[derived from the RPA on formation and cohesion (on r2SCAN's orbitals)] RbIrF6 (R-3m): RPA formation energy per F atom = -2.55 eV
[derived from the RPA on formation and cohesion (on r2SCAN's orbitals)] Ag2SnF7 (C2/c): RPA formation energy per F atom = -2.62 eV